compound, symmetry, functional, remark, result
BaCu2GeSeS3, P1, r2SCAN+SOC, "The undoped crystal's own electrons and holes change the coefficient by 10 μV/K or more up to 10¹⁸ per cm³ at 900 K, and the second set's often at heavier doping and lower temperature too. Those values hang on the gap, and on giving electrons and holes the same relaxation time. r2SCAN usually makes a gap too narrow. HSE06 gives these bands a gap of 1.60 eV", undoped carriers of each sign (600 K) 1.5e+16 per cm³; undoped carriers of each sign (900 K) 3.8e+17 per cm³
CaCu2O4, Pmna, r2SCAN+SOC, "The undoped crystal's own electrons and holes change the coefficient by 10 μV/K or more up to 10¹⁹ per cm³ at 900 K, and the second set's often at heavier doping and lower temperature too. Those values, of which some even have their sign reversed, hang on the gap, and on giving electrons and holes the same relaxation time. r2SCAN usually makes a gap too narrow. HSE06 gives these bands a gap of 2.52 eV", undoped carriers of each sign (600 K) 1.5e+16 per cm³; undoped carriers of each sign (900 K) 1.2e+18 per cm³
Ba2BiSbS5, Cmc21, HSE06+SOC, -, undoped carriers of each sign (300 K) 3.3e+17 per cm³; undoped carriers of each sign (600 K) 7.1e+18 per cm³; undoped carriers of each sign (900 K) 2.6e+19 per cm³
BaYAuTe2Se, Cmcm, HSE06+SOC, -, undoped carriers of each sign (600 K) 3e+14 per cm³; undoped carriers of each sign (900 K) 2.8e+16 per cm³
Ca2CrN3, P-1, r2SCAN+SOC, "The undoped crystal's own electrons and holes change the coefficient by 10 μV/K or more up to 10¹⁹ per cm³ at 900 K, and the second set's often at heavier doping and lower temperature too. Those values, of which some even have their sign reversed, hang on the gap, and on giving electrons and holes the same relaxation time. r2SCAN usually makes a gap too narrow. HSE06 gives these bands a gap of 2.04 eV", undoped carriers of each sign (600 K) 3.4e+16 per cm³; undoped carriers of each sign (900 K) 1.8e+18 per cm³
CuScZrS4, Imma, r2SCAN+SOC, "The undoped crystal's own electrons and holes change the coefficient by 10 μV/K or more up to 10¹⁹ per cm³ at 300 K, up to 10²⁰ at 600 K and up to 10²⁰ at 900 K, and the second set's often at heavier doping and lower temperature too. Those values, of which some even have their sign reversed, hang on the gap, and on giving electrons and holes the same relaxation time. r2SCAN usually makes a gap too narrow. HSE06 gives these bands a gap of 0.74 eV", undoped carriers of each sign (300 K) 1.1e+18 per cm³; undoped carriers of each sign (600 K) 9.8e+18 per cm³; undoped carriers of each sign (900 K) 3e+19 per cm³
Li3Zn2Sn4, P63/mmc, HSE06+SOC, -, undoped carriers of each sign (300 K) 3.3e+21 per cm³; undoped carriers of each sign (600 K) 3.3e+21 per cm³; undoped carriers of each sign (900 K) 3.3e+21 per cm³
BaAgAuSe2, Cmme, r2SCAN+SOC, "The undoped crystal's own electrons and holes change the coefficient by 10 μV/K or more up to 10¹⁸ per cm³ at 900 K, and the second set's often at heavier doping and lower temperature too. Those values hang on the gap, and on giving electrons and holes the same relaxation time. r2SCAN usually makes a gap too narrow. HSE06 gives these bands a gap of 1.26 eV", undoped carriers of each sign (600 K) 9.6e+15 per cm³; undoped carriers of each sign (900 K) 3.3e+17 per cm³
ThRh2, P63/mmc, HSE06+SOC, -, undoped carriers of each sign (300 K) 4.5e+20 per cm³; undoped carriers of each sign (600 K) 5.1e+20 per cm³; undoped carriers of each sign (900 K) 6e+20 per cm³
Cd4Te2SeS, I-42m, r2SCAN+SOC, "The undoped crystal's own electrons and holes change the coefficient by 10 μV/K or more up to 10¹⁸ per cm³ at 900 K, and the second set's often at heavier doping and lower temperature too. Those values hang on the gap, and on giving electrons and holes the same relaxation time. r2SCAN usually makes a gap too narrow. HSE06 gives these bands a gap of 1.16 eV", undoped carriers of each sign (600 K) 5.5e+15 per cm³; undoped carriers of each sign (900 K) 1.5e+17 per cm³
GaAl2Sb3, Cc, HSE06+SOC, -, undoped carriers of each sign (900 K) 1.9e+16 per cm³
LaAsP4, P21/m, HSE06+SOC, -, undoped carriers of each sign (300 K) 8.7e+13 per cm³; undoped carriers of each sign (600 K) 1.4e+17 per cm³; undoped carriers of each sign (900 K) 2.1e+18 per cm³
Sb2Se2S, R-3m, r2SCAN+SOC, "The undoped crystal's own electrons and holes change the coefficient by 10 μV/K or more up to 10¹⁸ per cm³ at 300 K, up to 10¹⁹ at 600 K and up to 10¹⁹ at 900 K, and the second set's often at heavier doping and lower temperature too. Those values hang on the gap, and on giving electrons and holes the same relaxation time. r2SCAN usually makes a gap too narrow. HSE06 gives these bands a gap of 0.18 eV", undoped carriers of each sign (300 K) 3.4e+17 per cm³; undoped carriers of each sign (600 K) 2.5e+18 per cm³; undoped carriers of each sign (900 K) 9.4e+18 per cm³
stannite copper cadmium tin sulfide, -, HSE06+SOC, -, undoped carriers of each sign (600 K) 6.8e+14 per cm³; undoped carriers of each sign (900 K) 4.9e+16 per cm³
indium triphosphide, R-3m, r2SCAN+SOC, "The undoped crystal's own electrons and holes change the coefficient by 10 μV/K or more up to 10²¹ per cm³ at 300 K, up to 10²¹ at 600 K and up to 10²¹ at 900 K, and the second set's often at heavier doping and lower temperature too. Those values hang on the overlap, and on giving electrons and holes the same relaxation time. r2SCAN can close a real gap. HSE06 gives these bands no gap", undoped carriers of each sign (300 K) 3.8e+20 per cm³; undoped carriers of each sign (600 K) 4.1e+20 per cm³; undoped carriers of each sign (900 K) 4.5e+20 per cm³
MgHg3Te4, I-42m, r2SCAN+SOC, "The undoped crystal's own electrons and holes change the coefficient by 10 μV/K or more up to 10¹⁸ per cm³ at 300 K, up to 10¹⁹ at 600 K and up to 10¹⁹ at 900 K, and the second set's often at heavier doping and lower temperature too. Those values, of which some even have their sign reversed, hang on the gap, and on giving electrons and holes the same relaxation time. r2SCAN usually makes a gap too narrow. HSE06 gives these bands a gap of 0.54 eV", undoped carriers of each sign (300 K) 3.4e+16 per cm³; undoped carriers of each sign (600 K) 7.1e+17 per cm³; undoped carriers of each sign (900 K) 2.8e+18 per cm³
SrCu2F8, I422, r2SCAN+SOC, "The holes are so heavy that they may hop rather than move in bands, which the calculation assumes", undoped carriers of each sign (900 K) 4e+16 per cm³
Ruddlesden–Popper Cs2SnI2Cl2, -, HSE06+SOC, -, undoped carriers of each sign (900 K) 5.7e+14 per cm³
PtSiS, Pca21, r2SCAN+SOC, -, undoped carriers of each sign (900 K) 1.7e+16 per cm³
yttrium pentaphosphide, P21/m, r2SCAN+SOC, "The undoped crystal's own electrons and holes change the coefficient by 10 μV/K or more up to 10¹⁹ per cm³ at 600 K and up to 10²⁰ at 900 K, and the second set's often at heavier doping and lower temperature too. Those values, of which some even have their sign reversed, hang on the gap, and on giving electrons and holes the same relaxation time. r2SCAN usually makes a gap too narrow. HSE06 gives these bands a gap of 0.70 eV", undoped carriers of each sign (300 K) 2.5e+16 per cm³; undoped carriers of each sign (600 K) 1.8e+18 per cm³; undoped carriers of each sign (900 K) 1.1e+19 per cm³
Na2AuAs, Cmcm, r2SCAN+SOC, "The undoped crystal's own electrons and holes change the coefficient by 10 μV/K or more up to 10¹⁹ per cm³ at 600 K and up to 10¹⁹ at 900 K, and the second set's often at heavier doping and lower temperature too. Those values, of which some even have their sign reversed, hang on the gap, and on giving electrons and holes the same relaxation time. r2SCAN usually makes a gap too narrow. HSE06 gives these bands a gap of 0.69 eV", undoped carriers of each sign (300 K) 3.1e+15 per cm³; undoped carriers of each sign (600 K) 7.5e+17 per cm³; undoped carriers of each sign (900 K) 6.3e+18 per cm³
CaCdSn, P-62m, r2SCAN+SOC, "The undoped crystal's own electrons and holes change the coefficient by 10 μV/K or more up to 10²⁰ per cm³ at 300 K, up to 10²⁰ at 600 K and up to 10²⁰ at 900 K, and the second set's often at heavier doping and lower temperature too. Those values, of which some even have their sign reversed, hang on the overlap, and on giving electrons and holes the same relaxation time. r2SCAN can close a real gap. HSE06 gives these bands no gap", undoped carriers of each sign (300 K) 1.7e+20 per cm³; undoped carriers of each sign (600 K) 2e+20 per cm³; undoped carriers of each sign (900 K) 2.5e+20 per cm³
Pb2Ti3O8, C2/m, r2SCAN+SOC, -, undoped carriers of each sign (900 K) 1.5e+15 per cm³
Ba5SrTe6, C2/m, r2SCAN+SOC, -, undoped carriers of each sign (900 K) 2.1e+15 per cm³